Calculated properties

| Formula | Symmetry | Theory | Remark | Energy difference ΔE with respect to the Cmc21 phase [meV/atom] |
|---|---|---|---|---|
| SnO | Pmn21 | r2SCAN+rVV10 | doubtful: it includes the strain energy of another functional's geometry | -55.04 |
| Ge<sub>2</sub>N<sub>2</sub>O | Imm2, no. 44 | LDA | - | 24.26 |
| BiPd intermetallic | R-3m, no. 166 | r2SCAN | doubtful: it includes the strain energy of another functional's geometry | 141.1 |
| HBr | I4mm | SCAN | doubtful: it includes the strain energy of another functional's geometry | 33.21 |